Computed values

BiCuMo$_2$O$_8$ (C2/m, #12)
functional: r2SCAN+rVV10
volume: 12.8 Å³/atom

ScSnO (P4/nmm, #129)
functional: GGA-PBEsol
volume: 17.1 Å³/atom

PdNb$_{31}$N$_{32}$ (Pm-3m, #221)
functional: r²SCAN
volume: 10.8 Å³/atom

Ti$_3$SnN$_2$ (P6$_3$/mmc, #194)
functional: GGA-PBEsol
volume: 12.4 Å³/atom

AuMo$_6$Se$_8$ (R-3, #148)
functional: r²SCAN
volume: 21.1 Å³/atom

monoclinic double perovskite Sr$_2$ScNbO$_6$
functional: HSE
volume: 13.0 Å³/atom

Os$_2$Al$_3$ (I4/mmm, #139)
functional: r²SCAN
volume: 13.7 Å³/atom

Tb3Be2Ge4 (C2/m)
functional: r²SCAN
volume: 18.7 Å³/atom

Cu$_2$InBSe$_4$ (I-4, #82)
functional: r2SCANh
volume: 20.5 Å³/atom

SmAsO4 (I41/amd)
functional: r²SCAN
volume: 13.8 Å³/atom

Hg27OS26 (F-43m)
functional: HSEsol
volume: 24.7 Å³/atom

Al$_7$VSi$_8$O$_{28}$ (P1, #1)
functional: r²SCAN
volume: 10.7 Å³/atom

Sc$_3$SiC (Pm-3m, #221)
functional: r²SCAN
volume: 17.3 Å³/atom

CaTi$_{63}$ (Fmm2, #42)
functional: r²SCAN
volume: 17.5 Å³/atom

BaBi$_2$O$_4$ (C2/c, #15)
functional: r²SCAN
volume: 21.9 Å³/atom

PbTi$_2$SnO$_6$ (Amm2, #38)
functional: r2SCAN+U
volume: 13.5 Å³/atom